DFT results

We ran PBEsol on Ba3Ir4Pb4 [I-43m] and found that its formation enthalpy is -0.20 eV per atom.

We ran HSE06+D3 on GaTe4(NH2) [P1] and found that its formation enthalpy is -0.25 eV per atom.

When Li2Se [P4/nmm] is calculated with r²SCAN, the formation enthalpy is -1.35 eV per atom. In the lab, Li2Se (Fm-3m) shows a formation enthalpy of -434.1 kJ/mol (298.15 K).

When YRh2Zn3 [P6/mmm] is calculated with r2SCAN+rVV10, the formation enthalpy is -0.58 eV per atom.

When LaBeB3O7 [Pc] is calculated with PBEsol, the formation enthalpy is -2.87 eV per atom.

When Ba2H2BrF [P3m1] is calculated with r2SCAN+rVV10, the formation enthalpy is -2.07 eV per atom.

When CsTa3Te3 [P21/m] is calculated with LDA, the formation enthalpy is -0.47 eV per atom.

When LiBeN [P21/c] is calculated with r²SCAN, the formation enthalpy is -1.00 eV per atom.

When Ti4CuInC2 [P-6m2] is calculated with PBEsol, the formation enthalpy is -0.58 eV per atom.

We ran r²SCAN on BaTaO2N [Cc] and found that its formation enthalpy is -2.66 eV per atom.

We ran HSE06 on Rb2CuSb [Cmcm] and found that its formation enthalpy is -0.38 eV per atom.

When TlSbF6 [R-3] is calculated with r²SCAN, the formation enthalpy is -2.48 eV per atom.

We ran r2SCAN+rVV10 on In2HSe3I [Cm] and found that its formation enthalpy is -0.46 eV per atom.

When Ti3Os2BeGa3 [P-62m] is calculated with r²SCAN, the formation enthalpy is -0.45 eV per atom.

We ran r2SCAN+rVV10 on InGaSi2Te6 [R3] and found that its formation enthalpy is -0.24 eV per atom.

When Hg3PbBi4 [Im-3m] is calculated with PBE, the formation enthalpy is 0.12 eV per atom.

When LaAgGeS4 [Ama2] is calculated with r²SCAN, the formation enthalpy is -1.15 eV per atom.

When Ca3Pd [Cmcm] is calculated with r²SCAN, the formation enthalpy is -0.42 eV per atom.

We ran r²SCAN on K2PdSe2 [Immm] and found that its formation enthalpy is -1.06 eV per atom.

When KNaSb2S4 [P2/c] is calculated with r2SCAN+rVV10, the formation enthalpy is -0.83 eV per atom.

We ran r2SCAN+rVV10 on Hg2BrF [I4mm] and found that its formation enthalpy is -0.84 eV per atom.

When CaCO3 [P6322] is calculated with r²SCAN, the formation enthalpy is -2.42 eV per atom. As measured, CaCO3 (calcite, R-3c) has a formation enthalpy of -1206.9 kJ/mol, or -2.5017 eV/atom.

When Y2RhB6 [Pmma] is calculated with r²SCAN, the formation enthalpy is -0.66 eV per atom.

We ran r²SCAN on K2SnCl2F4 [I4/mmm] and found that its formation enthalpy is -2.58 eV per atom.